{"formula": "Al3 Cu4 La2 Sn1", "sg": "P-4m2, No. 115", "xc": "r²SCAN", "mean Bader atomic volume of lanthanum [Å^3]": 22.4, "mean Bader atomic volume of copper [Å^3]": 21.1, "mean Bader atomic volume of aluminum [Å^3]": 13.2, "mean Bader atomic volume of tin [Å^3]": 24.5}
{"formula": "B3 H18 Li1 Mg1 N2", "sg": "P63/m, No. 176", "xc": "r²SCAN", "bulk modulus [GPa]": 18}
{"formula": "Ba1 S4 W1", "sg": "P21/c, No. 14", "xc": "HSE", "calculated minimum direct band gap [eV]": 2.56, "calculated band gap including spin-orbit coupling [eV]": 2.55, "calculated smallest same-k valence-to-conduction gap with SOC [eV]": 2.55}
{"formula": "Sc3Ir2Zn3", "sg": "P-62m", "xc": "r²SCAN", "CIE 1976 lightness": 79, "a* value": 4, "CIE 1976 b* coordinate": 2, "chroma (C*_ab)": 5}